* amorphous Si40C44H60 (SiC:H, [H] = 42 at.%), reaction Si-CH3 + HCl → Si-Cl + CH4 of one molecule with one Si-CH3 bond, at one 1.89 Å bond picked as typical, with the attacked Si bonded to 3 C and 1 Si, and the leaving C to 3 H and 1 Si at angles of 107°, 107° and 119° to the bond, with the molecule beside it, before it reacts: r²SCAN+rVV10 (remark: the glass is a bond-switching model) Si–C distance (attacked atom to leaving atom) 1.89 Å, Si···Cl separation of the attacked centre and the guest molecule's Cl 6.93 Å, d(Cl_molecule–H_transferred) 1.30 Å, distance between the leaving C and the transferred H 5.75 Å
* hydrogenated amorphous silicon carbonitride (SiCN:H) with 39% H (modelled as Si36N22C28H54), reaction Si-C + CH3OH → Si-OCH3 + H-C of one molecule with one Si-C bond, at one 1.9 Å bond picked as typical, with the attacked Si bonded to 1 N and 3 C, and the leaving C to 1 H and 3 Si at angles of 104°, 110° and 121° to the bond, with the molecule beside it, before it reacts: r²SCAN+rVV10 (remark: the glass is a bond-switching model) Si–C distance (attacked atom to leaving atom) 1.89 Å, Si···O separation of the attacked centre and the guest molecule's O 4.85 Å, d(O_molecule–H_transferred) 0.97 Å, distance between the leaving C and the transferred H 3.72 Å
* amorphous SiBCN with 8% H (modelled as Si28B24N54C8H10), reaction Si-C + H2 → Si-H + H-C of one molecule with one Si-C bond, at one 1.77 Å bond picked for a low transition state and for a low product, with the attacked Si bonded to 2 N and 1 C, and the leaving C to 1 B and 2 Si at angles of 110° and 117° to the bond, with the molecule beside it, before it reacts: r²SCAN+rVV10 (remark: the glass is a bond-switching model) Si–C distance (attacked atom to leaving atom) 1.77 Å, distance between the attacked Si and the attacking H of the molecule 3.43 Å, H(attacking)–H(transferred) distance 0.75 Å, distance between the leaving C and the transferred H 4.01 Å
* porous organosilicate glass (SiCOH) with two methyl groups to three Si (modelled as Si27C18O45H54), reaction Si-CH3 + NH3 → Si-NH2 + CH4 of one molecule with one Si-CH3 bond, at one 1.84 Å bond picked for a low transition state and for a low product, with the attacked Si bonded to 3 O and 1 C, and the leaving C to 3 H and 1 Si at angles of 111°, 111° and 111° to the bond, with the molecule beside it, before it reacts: r²SCAN+rVV10 (remark: the glass is a bond-switching model) Si–C distance (attacked atom to leaving atom) 1.84 Å, Si···N separation of the attacked centre and the guest molecule's N 4.05 Å, d(N_molecule–H_transferred) 1.02 Å, distance between the leaving C and the transferred H 3.29 Å